Q: What does r2SCAN+rVV10 give for the reaction Si-H* + Cu(hfac)2 → Si-Cu(hfac)* + Hhfac (ligand exchange on a hydrogen-ended surface) on Si(100)-(2×1) with H-Si-Si-H surface dimers (1.18 nm² simulation cell)?
A: The new Cu-Si bond length in the product is 2.20 Å.